Calculated properties

formula & symmetry & case & method & remark & result \\
\hline
ZnPtCoMn & F-43m & Au_Co, 1 of 8 replaced & PBEsol & - & DOS near E_F (about ±0.4 eV) 0.588 states/eV per atom; near-E_F spin polarization 23.23 %; largest atomic spin magnetic moment 3.248 Bohr magnetons \\
Zn4LaMg2 & I4/mmm & Va_Mg[0], 28-atom host supercell & HSE06 & - & DOS near E_F (about ±0.4 eV) 0.367 states/eV per atom \\
Ti2VCN2 & I4/mmm & neutral C vacancy, 30-atom cell & r2SCAN & - & DOS near E_F (about ±0.4 eV) 0.430 states/eV per atom \\
TiZrSe2S2 & P2/m & - & r2SCAN+D3(BJ) & - & length of lattice vector a 5.958 Å; unit-cell edge length b 3.611 Å; c-axis length 6.247 Å; ρ_calc 4.464 g/cm^3; mean nearest-neighbour distance 2.503 Å; avg. distance from Se to its 3 NNs 2.600 Å \\
MoAg2Br6 & - & freestanding sheet & r2SCAN & - & length of lattice vector a 6.928 Å; out-of-plane distance between the outermost atoms 2.990 Å \\
AlGaInScO6 & R3 & - & PBEsol & - & speed of sound (longitudinal, polycrystalline) 6.677 km s⁻¹; polycrystalline shear wave velocity 3.793 km s⁻¹; θ_D^el 576.5 K \\
Ti3Co2Ru2Al & C2/m & - & PBEsol & - & calculated band gap 0.00 eV \\
Ir5VNb4 & P4/mmm & (110) face, film thickness 8.0 Å & HSE06 & - & DOS near E_F (about ±0.2 eV) 0.796 states/eV per atom \\
GaZnPdCa & R3m & - & r2SCAN & - & formation energy from the elements -0.57 eV atom⁻¹ \\
FeYF6 & C2/m & freestanding sheet, 1 monolayer & HISS & - & net spin moment 0.62 μB per atom \\
NbPd3 & P63/mmc & - & LDA & - & formation energy from the elements -0.46 eV atom⁻¹ \\
Zn8Hg4InCd11S24 & P3m1 & - & r2SCAN+D3(BJ) & doubtful: the moment doesn't fit the electron count, so bands are partly filled on this k-mesh & calculated largest energy gap near the Fermi level 0.894 eV; calculated energy separation between the highest filled and lowest empty states 0.000 eV \\
Mo4WS8Se2 & Cm & Fe_Mo (site 3 of 4), 1 of 12 replaced & rVV10 & doubtful: it relaxed to a cell whose proportions differ from the given one's by over 8% & net μ_spin per cell 2 Bohr magnetons; largest atomic spin magnetic moment 1.317 Bohr magnetons \\
NiPdSi2 & P2_1/m & - & r2SCAN & - & θ_D^el 471.2 K \\
IrFe2 & Cmcm & - & PBEsol & not the ground state; doubtful & net spin moment 0.02 μB per atom \\
YSiTe3 & P-31m & freestanding sheet, 3L & HSE06+D3 & - & ionization potential (IP) 6.15 eV \\
Ni4CoFe & P3m1 & - & PBEsol & - & formation energy from the elements 0.01 eV atom⁻¹ \\
cubic SnNb3 & - & As_Nb, 1 of 24 replaced & r2SCAN & - & length of lattice vector a 5.305 Å; doped-site bond distance d_avg, averaged over the 14 nearest neighbours 3.118 Å; lattice volume change on a per-atom basis 0.020 % \\
TlMoOI4 & P1 & - & r2SCAN & not the ground state & calculated largest energy gap near the Fermi level 0.320 eV; calculated energy separation between the highest filled and lowest empty states 0.320 eV \\
La5YAg4 & P4/mmm & (101) surface, 11.0 Å film & r2SCAN+rVV10+SOC & - & workfunction 3.42 eV \\
ReO3-type ZrCaF6 & - & (001) face, film thickness 8.5 Å & LDA & - & ionization potential (IP) 9.78 eV \\
AgFeO4 & I4_1/a & - & PBEsol+DMFT & - & maximum long-time d-shell magnetic moment in the paramagnetic phase 0.461 Bohr magnetons; maximum instantaneous local moment of a d shell 1.836 Bohr magnetons; quasiparticle mass enhancement factor m*/m_b 1.312 \\
NiSi2 & Fm-3m & Co substituting for Si, 1 in 32 & HSE06 & doubtful & ΔE_sub -0.37 eV \\
Mo3TaSe4Te4 & Cm & - & HISS & - & DOS near E_F (about ±0.4 eV) 0.238 states/eV per atom \\